* HfLiZn in P-6m2: WC+SOC DOS within ~0.2 eV of EF 0.603 states/eV per atom, average electron speed at the Fermi level 3.424 10⁵ m/s
* CeC2 in I4/mmm: LDA+U DOS within ~0.2 eV of EF 1.439 states/eV per atom, average electron speed at the Fermi level 1.830 10⁵ m/s
* VIrGa in I4mm: TM DOS within ~0.2 eV of EF 0.741 states/eV per atom, average electron speed at the Fermi level 3.077 10⁵ m/s
* Au1 Ba2 Cu1 in #194, +1.5% uniaxial strain along [1-100]: r2SCAN DOS within ~0.2 eV of EF 0.649 states/eV per atom, energy difference ΔE with respect to the unstrained lattice 0.946 meV per atom, tension-positive uniaxial stress 0.533 GPa